* amorphous Al2O3 with 7.2 OH per nm², reaction Mo(MeCp)(CO)2(NO) → Mo(MeCp)(CO)(NO)* + CO (Mo(MeCp)(CO)2(NO) = dicarbonyl(methylcyclopentadienyl)(nitrosyl)molybdenum) at a full inhibitor layer of acetylacetone (enol) (bound by Hacac + OH* → C5H7O2* + H2O; 3.6 per nm²), 1.11 nm² cell: rev-vdW-DF2//r2SCAN+rVV10 (remark: not checked against measurements; a surface atom is drawn up, over an unknown barrier; one patch of a glass that a learned potential made; the slab has a lower form) reaction energy (from the separated reactants to the adsorbed products) 1.43 eV, reaction energy (from the separated reactants to the separated products) 1.57 eV
* OH-terminated amorphous Ta2O5 (4.7 OH nm⁻²), reaction Mo(PhEt)2 → Mo(PhEt)* + PhEt (Mo(PhEt)2 = bis(ethylbenzene)molybdenum), supercell area of 1.27 nm²: HSE06-D3(BJ)//r2SCAN+rVV10 (remark: not checked against measurements; one patch of a glass that a learned potential made; the slab has a lower form) reaction energy (from the separated reactants to the separated products) 0.08 eV
* step from cyclo[CCH(O)CH2CH2CCHCH2CH2]* and O* (initial state) to cyclo[CCH(O)CH2CH2CCHCH2CH]* and OH* (final state) on the Ru(0001) facet: rev-vdW-DF2 (remark: not checked against measurements) reaction energy (each species adsorbed separately) 0.43 eV
* W(110) (clean surface), reaction [C5HF6O2]* + Mo(CO)6 → [C5HF6O2]Mo(CO)5* + CO at a full inhibitor layer of hexafluoroacetylacetone (enol) (bound by Hhfac → C5HO2F6* + ½ H2; 2.0 per nm²), supercell area of 1.48 nm²: rev-vdW-DF2//r2SCAN+rVV10 (remark: not checked against measurements; other bonds change too) reaction energy (from the separated reactants to the separated products) -0.31 eV
* bare TiN(100) surface, reaction [C6H6N]* + MoO2Br2 → Br* + [C6H6N]MoO2Br at a full inhibitor layer of aniline (bound by aniline → C6H6N* + ½ H2; 4.5 per nm²), supercell area of 1.78 nm²: r2SCAN+rVV10 (remark: not checked against measurements; in the adsorbed product the ligand only bridges to the surface; other bonds change too) reaction energy (from the separated reactants to the adsorbed products) 0.05 eV
* organosilicate glass (SiCOH) with one methyl group to each Si (modelled as Si22C22O33H66), reaction Si-O + NH3 → Si-NH2 + H-O of one molecule with one Si-O bond, at one 1.63 Å bond picked for a low transition state, with the attacked Si bonded to 3 O and 1 C, and the leaving O to 2 Si at an angle of 140° to the bond: r2SCAN on r2SCAN+rVV10 geometries (remark: the same calculation in r2SCAN+rVV10 missed its lab check on reaction energies; the glass is a bond-switching model) reaction energy (from the free gas and the empty glass, negative if favourable) 0.50 eV
* OH-terminated amorphous SiO2 (4.1 OH nm⁻²), reaction O-H* + Ru(dmbd)(CO)3 → O-Ru(CO)3(dmbd·H)* (Ru(dmbd)(CO)3 = tricarbonyl(2,3-dimethylbutadiene)ruthenium) at a full inhibitor layer of butylphosphonic acid (bound by BuPO3H2 + OH* → PC4H10O3* + H2O; 3.4 per nm²), less one molecule per cell,, supercell area of 1.45 nm²: ωB97M-V//r2SCAN+rVV10 (remark: not checked against measurements; one patch of a glass that a learned potential made; the slab has a lower form) reaction energy (from the separated reactants to the adsorbed products) 0.20 eV
* the reaction Cu(CH3CH(CH2)CH3)* + H* → Cu* + CH3CH(CH3)CH3* on Al-terminated θ-CuAl2(001): RPBE//rev-vdW-DF2 (remark: this method puts whole depositions too far uphill; the surface itself rearranges) reaction energy (each species adsorbed separately) -0.44 eV
* splitting of chemisorbed AlFI2 into adsorbed AlFI and an iodine adatom on Al-terminated Al3Ti(110): rev-vdW-DF2 (remark: this method puts whole depositions too far uphill) reaction energy (each species adsorbed separately) 0.17 eV
* otherwise hydrogen-terminated Si(001) 2x1 surface, reaction SiCl3* + H* → SiCl2* + HCl(g) (elimination from an adsorbed fragment; the group's Cl leaves with the other site's H, and its Si atom bonds to that site) at the two atoms of one dimer (Si-SiCl3 and Si-H), surface supercell of 2.36 nm²: HSE06-D3(BJ)//r2SCAN+rVV10 (remark: not checked against measurements) reaction energy (to the separated products) 2.39 eV, reaction energy (to the adsorbed products, before desorption) 2.10 eV, desorption energy of the gaseous product 0.29 eV
* hydroxylated m-ZrO2(-111) slab carrying 4.5 bridging OH per nm², reaction O-H* + Hf(NO3)4 → O-Hf(NO3)3* + HNO3, supercell area of 1.33 nm²: optB88-vdW//r2SCAN+rVV10 (remark: not checked against measurements) reaction energy (from the separated reactants to the adsorbed products) -1.94 eV, reaction energy (from the separated reactants to the separated products) -1.00 eV, reaction energy (from the separated reactants to the separated products, with the surface annealed) -1.44 eV, desorption energy of the gaseous product 0.94 eV
* loss of one Cl atom from adsorbed WO2Cl2 to the surface, forming WO2Cl* and Cl*, on Si-terminated WSi2(112) in the tetragonal phase: optB88-vdW//rev-vdW-DF2 (remark: this method puts whole depositions too far uphill) reaction energy (each species adsorbed separately) -0.77 eV
* the reaction SiF2I2* → SiF2I* + I* on Si-terminated NiSi2(111): RPBE//rev-vdW-DF2 (remark: not checked against measurements) reaction energy (each species adsorbed separately) -0.96 eV
* elementary step B2* → 2 B* on NiAl(110) with mixed Al/Ni termination: r2SCAN+rVV10//rev-vdW-DF2 (remark: not checked against measurements; the surface itself rearranges) reaction energy (each species adsorbed separately) -0.11 eV
* bare WC(0001), ending in W, reaction SiMe3(NMe2) → SiMe3* + NMe2* (SiMe3(NMe2) = (dimethylamino)trimethylsilane), 0.88 nm² cell: RPBE//r2SCAN+rVV10 (remark: not checked against measurements) reaction energy (from the separated reactants to the adsorbed products, with the surface annealed) 0.07 eV
* decomposition of surface-bound CH3CHOH to surface-bound CH2CHOH and hydrogen adatom on Mo(110): rev-vdW-DF2 (remark: not checked against measurements) reaction energy (each species adsorbed separately) -0.58 eV